crystal & symmetry & theory & mean nearest-neighbour (NN) distance of indium for a coordination number of 3 [Å] \\
\hline
Zr$_{2}$Rh$_{2}$InGa & No. 38 & r²SCAN & 2.599 \\